At the r2SCAN-D4/SMD//B3LYP-D4 with 12 explicit outer waters level, the reaction [TeO(OH)2(H2O)2] + C2H2O4 ⇌ [Te(C2HO4)(OH)3(H2O)2] in aqueous solution (ligand, in any protonation state: oxalate) (remark: not checked against measurements, and ωB97M-V/SMD's mean absolute error on binding constants is 2.5 log units) shows a log10 of the equilibrium constant at 25 °C of 0.4.
According to ωB97M-V/C-PCM//B3LYP-D4 with no outer waters, the aqueous ligand exchange reaction [Hf(C2H4NO2)(OH)5]²⁻ + C2H5NO2 → [Hf(C2H4NO2)2(OH)4]²⁻ + H2O (ligand, in any protonation state: glycinate) (remark: not checked against measurements, and ωB97M-V/SMD's mean absolute error on binding constants is 9.3 log units) has a log10 of the equilibrium constant at 25 °C of 5.7.
At the r2SCAN-D4/SMD//B3LYP-D4 with 12 explicit outer waters level, the aqueous ligand exchange reaction [Hf(HPO4)(OH)4(H2O)]²⁻ + H3PO4 → [Hf(HPO4)(H2PO4)(OH)3(H2O)]²⁻ + H2O (ligand, in any protonation state: phosphate) (remark: not checked against measurements, and ωB97M-V/SMD's mean absolute error on binding constants is 2.5 log units) shows a log10 of the equilibrium constant at 25 °C of 4.4.
According to LC-ωPBE-D3(BJ)/SMD//B3LYP-D4 with no outer waters, [TaO(H3SiO4)(OH)3(H2O)]⁻ + H4SiO4 = [Ta(H3SiO4)2(OH)4]⁻ + H2O (aqueous) (ligand, in any protonation state: silicate) (remark: not checked against measurements, and ωB97M-V/SMD's mean absolute error on binding constants is 9.3 log units) has a log10 of the equilibrium constant at 25 °C of 6.1.
According to ωB97M-V/C-PCM//B3LYP-D4 with no outer waters, the aqueous ligand exchange reaction [Hf(OH)6]²⁻ + C6H5NO2 → [Hf(C6H4NO2)(OH)5]²⁻ + H2O (ligand, in any protonation state: picolinate) (remark: not checked against measurements, and ωB97M-V/SMD's mean absolute error on binding constants is 9.3 log units) has a log10 of the equilibrium constant at 25 °C of 9.2.
According to LC-ωPBE-D3(BJ)/SMD//B3LYP-D4 with no outer waters, the reaction of [TaO(OH)3(H2O)2] with C9H7NO in water to give [Ta(C9H6NO)(OH)4] and 2 H2O (ligand, in any protonation state: 8-hydroxyquinolinate) (remark: not checked against measurements, and ωB97M-V/SMD's mean absolute error on binding constants is 9.3 log units) has a log10 of the equilibrium constant at 25 °C of 10.3.
According to PBE0-D3(BJ)/SMD//B3LYP-D4 with 12 explicit outer waters, the addition of H⁺ and Br⁻ to neutral [NbO(OH)3(H2O)2] in water to form [NbOBr(OH)2(H2O)2] with elimination of H2O (remark: not checked against measurements, and ωB97M-V/SMD's mean absolute error on binding constants is 2.5 log units) has a log10 of the equilibrium constant at 25 °C of -1.0.
According to LC-ωPBE-D3(BJ)/SMD//B3LYP-D4 with no outer waters, [MoO2(C2O4)(OH)(H2O)]⁻ + C2H2O4 = [MoO2(C2H2O4)(C2O4)(OH)]⁻ + H2O (aqueous) (ligand, in any protonation state: oxalate) (remark: not checked against measurements, and ωB97M-V/SMD's mean absolute error on binding constants is 9.3 log units) has a log10 of the equilibrium constant at 25 °C of -1.8.